Crystal; Case; Functional; Remark; Result
near-interface Si dangling bond (back bonds: 2 Si, 1 O) in HfSiO4 on Si(001); 0.7 Å into the Si from interface 1, the upper (001) face of Si against HfSiO4, total charge 0, reaction: Si-H + HF → Si-F + H2; r2SCAN + transition-state theory with a kT/h prefactor; "one path at one site in one model; not checked against measurements"; "log10 of the zero-point-corrected forward rate per second (at 125 °C) 8.3; log10 of the zero-point-corrected forward rate per second (at 400 °C) 10.4; log10 of the zero-point-corrected reverse rate per second (at 125 °C) -5.8; log10 of the zero-point-corrected reverse rate per second (at 400 °C) 2.1"
a regular Si-O bond near the interface of SiO2 on the polar faces of Al0.25Ga0.75N; 1.6 Å into the amorphous SiO2 from interface 1, the metal face, (0001), of Al0.25Ga0.75N against SiO2, total charge 0, reaction: Si-O + HF → Si-F + H-O; HSE06 + transition-state theory with a kT/h prefactor; "one path at one site in one model; may include a change elsewhere in the stack; not checked against measurements"; "log10 of the zero-point-corrected forward rate per second (at 125 °C) -7.8; log10 of the zero-point-corrected forward rate per second (at 400 °C) 0.9; log10 of the zero-point-corrected reverse rate per second (at 125 °C) -22.2; log10 of the zero-point-corrected reverse rate per second (at 400 °C) -7.6"
near-interface Si dangling bond with one Ge and two Si back-bonds at SiO2-covered Si0.5Ge0.5(001) strained to Si; 0.8 Å into the Si0.5Ge0.5 from interface 2, total charge 0, reaction: Si-H + HF → Si-F + H2; HISS + transition-state theory with a kT/h prefactor; "one path at one site in one model; the reactants have a lower arrangement; not checked against measurements"; "log10 of the zero-point-corrected forward rate per second (at 125 °C) -6.3; log10 of the zero-point-corrected forward rate per second (at 400 °C) 1.8"
O vacancy near the interface of monoclinic-phase HfO2(001) on an amorphous SiO2 layer; 6.0 Å into the amorphous SiO2 from interface 1, total charge 0, reaction: Si-Si + HF → Si-F + H-Si; RPBE + transition-state theory with a kT/h prefactor; "one path at one site in one model; not checked against measurements"; "log10 of the zero-point-corrected forward rate per second (at 125 °C) -8.0; log10 of the zero-point-corrected forward rate per second (at 400 °C) 0.8; log10 of the zero-point-corrected reverse rate per second (at 125 °C) -18.6; log10 of the zero-point-corrected reverse rate per second (at 400 °C) -5.5"
near-interface Ge dangling bond (back bonds: 2 Ge, 1 O) in GeO2 on Ge(001); 0.9 Å into the Ge from interface 1, total charge 0, reaction: among the atoms of Ge-H + HCl, a step that breaks Ge-H and O-H and forms Ge-Cl and H-H; RPBE + transition-state theory with a kT/h prefactor; "one path at one site in one model; a more direct path may be much lower; not checked against measurements"; "log10 of the zero-point-corrected forward rate per second (at 125 °C) 0.1; log10 of the zero-point-corrected forward rate per second (at 400 °C) 5.5"
regular aluminum–oxygen bond near the interface of Al2O3 on As-terminated GaAs(001); 2.7 Å into the amorphous Al2O3 from interface 1, the upper As-terminated (001) face of GaAs against Al2O3, total charge 0, reaction: Al-O + H2 → Al-H + H-O; HISS + transition-state theory with a kT/h prefactor; "one path at one site in one model; the bonds that change differ from those named; not checked against measurements"; "log10 of the zero-point-corrected forward rate per second (at 125 °C) 0.4; log10 of the zero-point-corrected forward rate per second (at 400 °C) 5.8; log10 of the zero-point-corrected reverse rate per second (at 125 °C) 2.5; log10 of the zero-point-corrected reverse rate per second (at 400 °C) 7.0"
unsaturated Ga bond with As_2O back-bonds near the interface of Al2O3 on cation-terminated In0.5Ga0.5As(001); 0.5 Å into the In0.5Ga0.5As from interface 1, the upper cation-terminated (001) face of In0.5Ga0.5As against Al2O3, total charge 0, reaction: among the atoms of Ga• + HCl, a step that breaks As-In, In-O, O-Al and Cl-H and forms In-O, In-Cl, Ga-H and Al-O; LC-ωPBE + transition-state theory with a kT/h prefactor; "one path at one site in one model; a more direct path may be much lower; the reactants have a lower arrangement; not checked against measurements"; "log10 of the zero-point-corrected forward rate per second (at 125 °C) 9.4; log10 of the zero-point-corrected forward rate per second (at 400 °C) 11.1"
Si dangling bond bonded to three C atoms near the interface between nitrided SiO2 and the polar faces of 4H-SiC; 0.7 Å into the 4H-SiC from interface 1, the Si face, (0001), of 4H-SiC against nitrided SiO2, total charge 0, reaction: Si-H + HF → Si-F + H2; r2SCAN + transition-state theory with a kT/h prefactor; "one path at one site in one model; not checked against measurements"; "log10 of the zero-point-corrected forward rate per second (at 125 °C) -6.6; log10 of the zero-point-corrected forward rate per second (at 400 °C) 1.6"
trivalent silicon defect bonded to three oxygen atoms near the SiO2/Si(001) interface in model 3; 3.6 Å into the amorphous SiO2 from interface 2, total charge 0, reaction: Si-H + H2O → Si-OH + H2; r2SCAN+rVV10 + transition-state theory with a kT/h prefactor; "one path at one site in one model; not checked against measurements"; "log10 of the zero-point-corrected forward rate per second (at 125 °C) -4.2; log10 of the zero-point-corrected forward rate per second (at 400 °C) 3.0; log10 of the zero-point-corrected reverse rate per second (at 125 °C) -15.4; log10 of the zero-point-corrected reverse rate per second (at 400 °C) -3.6"